DFT results

crystal	space group	method	remark	result
Hf2Mn	I4/mmm	PBEsol	-	lowest zone-center optical phonon frequency (negative if imaginary) 83.55 cm-1
Zn2Si2PSb2As	No. 5	mBEEF	-	calculated direct gap Eg,dir 0.898 eV
Zn4AuAgNi6	No. 139	r2SCAN+rVV10	-	average DOS within approximately ±0.4 eV of the Fermi level 0.514 states/eV per atom
SnAlFe	No. 107	HSE06	doubtful: it includes the strain energy of another functional's geometry	heat of formation 0.27 eV atom⁻¹